Calculated properties

Within CCSD(T)//ωB97X-D3(BJ), the gas-phase dissociative electron attachment e⁻ + BH2(NHtBu) → BH2⁻ + NHtBu (remark: not checked against measurements; a ground state's spin is unsure) is found to have a thermodynamic threshold (T = 0 K) of 5.58 eV.
the gas-phase dissociative electron attachment e⁻ + AsCl2(SMe) → AsCl(SMe) + Cl⁻ was studied in ωB97M-V//ωB97X-D3(BJ) (remark: not checked against measurements), where its thermodynamic threshold (T = 0 K) equals -0.39 eV.
Within hybrid DFT (HSE06), free-standing BiOCl monolayer with Bi at the O site (remark: a further charge may be stable) is found to have a stable charge state at midgap Fermi level of 1 e, a highest thermodynamically stable charge state of 1 e and a lower end of the range of stable charges of -1 e.
Within r2SCAN+rVV10, the reaction BH3(g) → BH2* + H* (dissociative adsorption) at the two atoms of one dimer (bare Ge and bare Ge) on bare Ge₀.₈₇₅Sn₀.₁₂₅(001)-2×1 surface, epitaxially strained to germanium (−1.9%) (slab model with a 2.56 nm² lateral cell) (remark: one random arrangement of the alloy; other bonds change too) is found to have a formed B-Ge bond length in the final state (FS) of 1.99 Å and a formed H-Ge bond length in the final state (FS) of 1.55 Å.